DFT results

formula; space group; case; functional; formation energy [eV]
CoPtNi6; P-6m2; neutral vacancy on the Ni sublattice (V_Ni) (site 2 of 2), 24-atom cell, from the pure elements; PBEsol; 1.54